First-principles data

Ga2Ge2S5 (space group Pna21) by r2SCAN => shear modulus 19 GPa, Young modulus 47 GPa
LiCaPr5C2Br10 (space group Cm) by r2SCAN => shear modulus 14 GPa, Young modulus 36 GPa
Pt2B (space group P-3m1) by r2SCAN => shear modulus 54 GPa, Young modulus 149 GPa
Zr2TaSi2 (space group P4/mbm) by PBEsol => shear modulus 115 GPa, Young modulus 282 GPa
ZrMnSi (space group P4/nmm) by r2SCAN => shear modulus 91 GPa, Young modulus 221 GPa
Zr2Ti19Al39 (space group Pmm2) by r2SCAN => shear modulus 88 GPa, Young modulus 210 GPa
YSc7C6 (space group R3) by r2SCAN+rVV10 => shear modulus 63 GPa, Young modulus 160 GPa
Li2BaGeTe4 (space group I-42m) by r2SCAN+rVV10 => shear modulus 15 GPa, Young modulus 38 GPa
NiGaF7 (space group Pmma) by r2SCAN+rVV10 => shear modulus 20 GPa, Young modulus 51 GPa
Zn8Ti12N9 (space group P-3) by r2SCAN => shear modulus 80 GPa, Young modulus 204 GPa
PaV2Si2C (space group P4/mmm) by r2SCAN => shear modulus 134 GPa, Young modulus 327 GPa
Sc5As2 (space group Cmcm) by PBEsol => shear modulus 54 GPa, Young modulus 134 GPa